Simulation summary

Within LDA, the neutral S_Se defect (site 1 of 2) in ordered HfS₀.₅SeTe₀.₅ (space group No. 156) (simulation box of 24 atoms) (remark: doubtful) is found to have a density of states within about 0.4 eV of the Fermi level of 0.167 states/eV per atom.